{"formula": "WHfSi₂C₄", "sg": "P3m1", "case": "(112̄0) face, 8.0 Å slab", "xc": "DFT-HSE06", "theoretical Eg^dir [eV]": 0.687}
{"formula": "Y3Rh2NiIn3", "sg": "P-62m", "xc": "DFT-r2SCAN", "theoretical VBM–CBM gap [eV]": 0.0}
{"formula": "CrB-type YGe", "sg": "Cmcm", "case": "(110) face, 7.9 Å slab", "xc": "DFT-r2SCAN", "work function φ [eV]": 2.3}
{"formula": "Zr₂Co₂Al intermetallic", "sg": "P4/mbm", "case": "(100) face, 10.3 Å slab", "xc": "DFT-HSE06", "theoretical VBM–CBM gap [eV]": 0.0}
{"formula": "HfAgZn intermetallic", "sg": "P6̄m2", "case": "(112̄0) face, 11.3 Å slab", "xc": "vdW-DF3-opt2", "work function φ [eV]": 4.8}
{"formula": "Mo₂W₃S₇Se₃", "sg": "Cm", "xc": "rVV10", "remark": "without LO-TO splitting", "top zone-centre optical mode [cm^-1]": 413}
{"formula": "Ti4VGa5", "sg": "P4/mmm", "case": "(110) surface, 7.7 Å film", "xc": "DFT-r2SCAN", "average nearest-neighbor distance [Å]": 2.712, "distance between the top and bottom atomic planes of the slab [Å]": 6.072, "shortest interatomic distance [Å]": 2.574}
{"formula": "CaPdAuGa2", "sg": "P4/nmm", "case": "(100) surface, 8.4 Å film", "xc": "DFT-r2SCAN", "work function φ [eV]": 3.9}
{"formula": "strontium tin sulfide Sr₂SnS₃", "sg": "C2/c", "case": "(001) face, 11.9 Å slab", "xc": "DFT-PBEsol", "conduction band minimum below the vacuum level [eV]": 1.8}
{"formula": "Sb₁₀Se₃", "sg": "R3̄m", "case": "neutral V(Sb) center (site 3 of 5), 52-atom simulation cell", "xc": "vdW-DF-cx", "density of electronic states g(E) within roughly 0.4 eV on either side of the Fermi level [states/eV per atom]": 0.233}
{"formula": "NbNi₂ intermetallic", "sg": "Cmcm", "case": "(110) face, 7.7 Å slab", "xc": "HSEsol", "density of electronic states g(E) within roughly 0.2 eV on either side of the Fermi level [states/eV per atom]": 0.270}
{"formula": "Ti3Re8Al", "sg": "P3m1", "xc": "DFT-HSE06", "remark": "doubtful: it includes the strain energy of another functional's geometry", "ΔHf [eV per atom]": -0.2}